According to HSE06 ΔSCF on r2SCAN+rVV10 geometries, a surface Al atom (bonded to F and 3 O, and to Cl of the adsorbate; 3.5 Å below the adsorbate-free surface's top heavy atom) beside intact adsorbed TaCl5 on amorphous Al2O3 with 7.2 F atoms/nm² (coverage = 0.90/nm2) (remark: its lab check passed, but had no case like this; one small patch, and a learned potential made the glass; the surface is metastable, as it has a lower form; a bond of the surface opens) has an Al 2p3/2 chemical shift referenced to the substrate's own Al 2p3/2 line of 0.25 eV.
According to PBEsol ΔSCF on r2SCAN+rVV10 geometries, an Al atom (in C2H6Al; bonded to 2 C, and to O and F of the surface) of reacted AlMe3 (split into C2H6Al (on F and O) and CH3 (on Si)) on amorphous SiO2 with 4.1 F per nm² (coverage 0.69 per nm²) (remark: not checked against measurements; one small patch, and a learned potential made the glass; the surface is metastable, as it has a lower form; other products may be lower) has an Al 2p3/2 chemical shift referenced to Al bonded to 3 C in trimethylaluminum (TMA) vapor of 0.42 eV.
According to r2SCAN ΔSCF on r2SCAN+rVV10 geometries, a surface Al atom (bonded to 3 N, and to O of the adsorbate; level with the adsorbate-free surface's top heavy atom; Al-N 1.84 to 1.89 Å, Al-adsorbate O 1.83 Å) beside reacted acetic acid (split into C2H3O2 (on Al) and H (on N)) on bare AlN(10-10) surface (coverage = 1.08/nm2) (remark: its lab check passed, but had no case like this; other products may be lower) has an Al 2p3/2 chemical shift referenced to the substrate's own Al 2p3/2 line of 1.07 eV, an initial-state Al 2p3/2 chemical shift referenced to the substrate signal of 0.74 eV and a screening component of the substrate-referenced aluminum 2p3/2 binding-energy shift of 0.33 eV.
At the PBEsol ΔSCF on r2SCAN+rVV10 geometries level, a surface Al atom (bonded to 6 Ru and 3 Al, and to In of the adsorbate; 0.2 Å below the adsorbate-free surface's top heavy atom) beside intact adsorbed InMe3 on bare RuAl(110) surface (coverage = 1.00/nm2) (remark: its lab check passed, but had no case like this; at best metastable, as a reacted form is lower) shows an Al 2p3/2 chemical shift referenced to the substrate's own Al 2p3/2 line of -0.02 eV.
At the RPBE ΔSCF on r2SCAN+rVV10 geometries level, an Al atom (bonded to 3 I) of gaseous aluminium triiodide (AlI3) (in the isolated-molecule limit) (remark: its lab check passed, but lacked some of these elements) shows an aluminum 2p3/2 core-electron binding energy shift (ΔCEBE) from Al bonded to 3 Cl in gaseous AlCl3 of -1.00 eV.
According to RPBE ΔSCF on r2SCAN+rVV10 geometries, an Al atom (bonded to 2 C and Cl, and to Ni of the surface) of intact adsorbed AlMe2Cl on bare NiAl(110) surface (coverage = 1.08/nm2) (remark: its lab check passed, but had no case like this) has an Al 2p3/2 chemical shift referenced to the substrate's own Al 2p3/2 line of 0.06 eV.
At the r2SCAN ΔSCF on r2SCAN+rVV10 geometries level, an Al atom (in AlCl3; bonded to 3 Cl, and to 2 Si and 2 Ti of the surface) of reacted AlCl3 (inserted into a surface bond) on clean C54-TiSi2(001) (coverage = 0.64/nm2) (remark: not checked against measurements; the thin slab distorts; the surface is metastable, as it has a lower form; other products may be lower) shows a XPS chemical shift of Al 2p3/2 vs. Al bonded to 3 Cl in AlCl3(g) (adsorbate-free surface work function added) of -4.40 eV, an aluminum 2p3/2 chemical shift (initial-state part, relative to aluminum bonded to 3 Cl in AlCl3 vapour, after adding the work function of the surface without adsorbates) of -1.01 eV and a final-state (FS) term of the Al 2p3/2 CLS (ref. Al bound to 3 Cl in AlCl3 gas, adsorbate-free surface WF added) of -3.39 eV.
According to PBEsol ΔSCF on r2SCAN+rVV10 geometries, an Al atom (in C2H5Al; bonded to C, and to 4 W of the surface) of reacted AlEt3 (split into C2H5Al (on W) and 2 × C2H5 (on W)) on bare W(110) (coverage 0.88 per nm²) (remark: not checked against measurements; other products may be lower) has a core-level Al 2p3/2 binding-energy shift (relative to Al bonded to 3 C in gaseous AlEt3, after adding the adsorbate-free surface's work function) of -2.01 eV.
According to RPBE ΔSCF on r2SCAN+rVV10 geometries, an Al atom (in C3H10AlN; bonded to H and N, and to Ni and Si of the surface) of reacted AlH3(NMe3) (split into C3H11AlN (on Ni and Si) and H (on Si)) on clean NiSi(010) surface (indexed in Pnma with b as the shortest axis) (coverage = 0.89/nm2) (remark: not checked against measurements; the thin slab distorts; the surface is metastable, as it has a lower form; other products may be lower) has a core-level Al 2p3/2 binding-energy shift (relative to Al bonded to 3 H and N in gaseous AlH3(NMe3), after adding the adsorbate-free surface's work function) of -0.33 eV.
According to r2SCAN ΔSCF on r2SCAN+rVV10 geometries, an Al atom (bonded to 4 C; one of 2 alike) of gaseous trimethylaluminium dimer (Al2Me6) (in the isolated-molecule limit) (remark: its lab check passed, but lacked some of these elements) has an aluminum 2p3/2 core-electron binding energy shift (ΔCEBE) from Al bonded to 3 Cl in gaseous AlCl3 of -3.67 eV, an initial-state part of BE(Al 2p3/2) − BE(2p3/2 of Al bonded to 3 Cl in AlCl3 gas) of -3.30 eV and a final-state effect on the Al 2p3/2 core-electron binding energy shift from Al bonded to 3 Cl in gaseous AlCl3 of -0.37 eV.
At the PBEsol ΔSCF on r2SCAN+rVV10 geometries level, an Al atom (bonded to C and 2 Cl, and to N of the surface) of intact adsorbed AlMeCl2 on NH2/NH-terminated β-Si3N4(0001) with 6.0 NH2 nm⁻² and 6.0 NH nm⁻² (coverage = 0.67/nm2) (remark: not checked against measurements) shows a core-level Al 2p3/2 binding-energy shift (relative to Al bonded to C and 2 Cl in gaseous AlMeCl2) of -3.56 eV.
According to PBEsol ΔSCF on r2SCAN+rVV10 geometries, an Al atom (bonded to 2 C, and to 3 Cu of the surface) of intact adsorbed AlHMe2 on bare Cu(111) (coverage 1.14 per nm²) (remark: not checked against measurements) has a core-level Al 2p3/2 binding-energy shift (relative to Al bonded to H and 2 C in gaseous AlHMe2, after adding the adsorbate-free surface's work function) of -2.61 eV.
According to PBEsol ΔSCF on r2SCAN+rVV10 geometries, an Al atom (bonded to 2 C and Cl) of gaseous chlorodiethylaluminium (AlEt2Cl) (in the isolated-molecule limit) (remark: its lab check passed, but lacked some of these elements) has an aluminum 2p3/2 core-electron binding energy shift (ΔCEBE) from Al bonded to 3 Cl in gaseous AlCl3 of -2.39 eV.
According to r2SCAN ΔSCF on r2SCAN+rVV10 geometries, an Al atom (bonded to 2 C and Cl, and to O of the surface) of intact adsorbed AlMe2Cl on (2×1)-reconstructed Si(100) surface with one Si–OH and one Si–H per dimer, all Si–OH on the same side of the row (coverage = 0.85/nm2) (remark: not checked against measurements) has an Al 2p3/2 BE shift from the vapor-phase Me2AlCl value for Al with bonds to 2 C and Cl of -2.61 eV, an initial-state part of the Al 2p3/2 shift (relative to Al bonded to 2 C and Cl in gaseous AlMe2Cl) of -1.14 eV and a final-state (screening) part of the Al 2p3/2 shift (relative to Al bonded to 2 C and Cl in gaseous AlMe2Cl) of -1.47 eV.
According to r2SCAN ΔSCF on r2SCAN+rVV10 geometries, an Al atom (bonded to 3 C, and to 2 O of the surface) of intact adsorbed AlMe3 on hydroxylated monoclinic HfO2(-111), with 2.3 terminal OH and 2.3 bridging OH per nm² (coverage 0.76 per nm²) (remark: not checked against measurements) has an Al 2p3/2 chemical shift referenced to Al bonded to 3 C in trimethylaluminum (TMA) vapor of -1.09 eV, an initial-state part of the Al 2p3/2 shift (relative to Al bonded to 3 C in gaseous AlMe3) of 0.46 eV and a final-state (screening) part of the Al 2p3/2 shift (relative to Al bonded to 3 C in gaseous AlMe3) of -1.55 eV.